Calculated properties

amorphous phase of InGaZnO4 (270 K/ps quench), O atom (bonded to 1 Ga and 2 Zn; 3.60 Å from the defect) at an O vacancy (charge +2; the missing O was bonded to 1 In, 1 Ga and 2 Zn; nearest metals Ga at 2.2 Å, In at 2.4 Å, Zn at 2.7 Å, Zn at 2.9 Å and Ga at 3.3 Å) by HSE06 on r²SCAN geometries (remark: such values missed their lab check; a learned potential made the glass) → quadrupole coupling C_Q of ¹⁷O 5.32 MHz
amorphous SiO2 with a surface concentration of 1.4 free –OH sites/nm², etch step (*O)3Si(OH) + H2O(g) → (*O)2Si(OH)2 + *OH (H2O breaking the Si-O back bond), initial d(Si-O) = 1.62, 1.64, 1.64, 1.66 Å at the reacting Si, 1.66 Å bond broken, cell area 1.45 nm² by r²SCAN+rVV10 (remark: one patch of a glass that a learned potential made; one site of one small amorphous model; other bonds change too; the surface is metastable, as it has a lower form) → length of the new Si-O bond in the product 1.62 Å, length of the new O-H bond in the product 0.97 Å